Computed values

## amorphous In-Zn mixed oxide with a molar In-to-Zn ratio of 5:1, In atom (bonded to 5 O; to 6 O without the defect; 3.30 Å from the defect) at interstitial H (charge -1; as H on metal; nearest metals Zn at 1.7 Å, In at 2.2 Å, In at 2.4 Å, Zn at 3.1 Å and In at 3.1 Å)
r2SCAN results
remark: not checked against measurements; a learned potential made the glass; usually not the lowest form at this charge; includes a lasting rearrangement of the glass; without the cell's charged background, about 0.2 eV higher per unit of positive charge; with the core hole its sign may differ
In 1s binding energy shift without final-state effects, relative to the In average in the defect-free film: 0.19 eV
initial-state In 1s core-level shift (CLS) from the same atom's binding energy in the pristine structure: 0.25 eV

## hafnon (HfSiO4), interstitial C (C_{i}), in the lowest form on its migration path
HSE06 results
remark: a rival form or path lies close; not checked against measurements
minimum principal component of the elastic dipole tensor, charge state +4, Fermi level at the valence band maximum (positive for expansion): 9.0 eV
P2 (principal elastic dipole components ordered P1 ≤ P2 ≤ P3, positive = expansive), q = +4, EF = E_VBM: 13.3 eV
P_max(q = +4, EF = E_VBM), largest eigenvalue of the elastic dipole tensor (positive = expansion): 23.0 eV

## reaction 1/2 [Al(N(CH3)2)3]2(g) + 1/3 [CuCl]3(g) → Cu(s) + Al(N(CH3)2)2Cl(g) + 1/2 HN(CH3)2(g) + 1/2 CH3NCH2(g)
RPBE//rev-vdW-DF2 results
remark: this method missed its lab check, putting depositions too far uphill
reaction energy from total electronic energies: -0.09 eV
Gibbs free energy change at 200 °C for gaseous reactants and products each at 1 bar: -1.18 eV
Gibbs free energy change at 300 °C for gaseous reactants and products each at 1 bar: -1.39 eV
Gibbs free energy change at 400 °C for gaseous reactants and products each at 1 bar: -1.60 eV

## Ge, defect pair of a monovacancy and interstitial H (V_{Ge}–H_{i}), at the measured lattice, charge 0, spin 1/2, about Cs symmetry, nucleus: Ge with 4 Ge at 2.44 to 2.49 Å, 5.89 Å from the atom with the most spin, mean of 2 alike
PBEsol on HSE06 geometries results
remark: probably depends on the cell's size; sensitive to the k-mesh
Voronoi atomic spin population ρ: 0.030 electrons